At the r²SCAN + SOC level, electrons in In2SeS2 (space group I41md) shows a maximum PF/τ at room temperature of 2.1 ×10¹⁰ W/(m K² s), a maximum PF/τ at 600 K of 5.7 ×10¹⁰ W/(m K² s) and a maximum PF/τ at 900 K of 10 ×10¹⁰ W/(m K² s). At the r²SCAN + SOC level, conduction-band electrons in monoclinic Al₂Te₅ (space group C2/m) (remark: The undoped crystal's own electrons and holes change the coefficient by 10 μV/K or more up to 10¹⁸ per cm³ at 900 K, and the second set's often at heavier doping and lower temperature too. Those values hang on the gap, and on giving electrons and holes the same relaxation time. r2SCAN usually makes a gap too narrow. HSE06 gives these bands a gap of 1.38 eV) shows a maximum PF/τ at room temperature of 6.3 ×10¹⁰ W/(m K² s), a maximum PF/τ at 600 K of 20 ×10¹⁰ W/(m K² s) and a maximum PF/τ at 900 K of 37 ×10¹⁰ W/(m K² s). At the r²SCAN + SOC level, conduction-band electrons in trigonal CaCu₂S₂ (space group P3̄m1) shows a maximum PF/τ at room temperature of 14 ×10¹⁰ W/(m K² s), a maximum PF/τ at 600 K of 49 ×10¹⁰ W/(m K² s) and a maximum PF/τ at 900 K of 81 ×10¹⁰ W/(m K² s). At the HSE06 + SOC level, hole carriers in hexagonal LaF₃ (space group P6₃cm) shows a maximum PF/τ at room temperature of 7.8 ×10¹⁰ W/(m K² s), a maximum PF/τ at 600 K of 17 ×10¹⁰ W/(m K² s) and a maximum PF/τ at 900 K of 20 ×10¹⁰ W/(m K² s).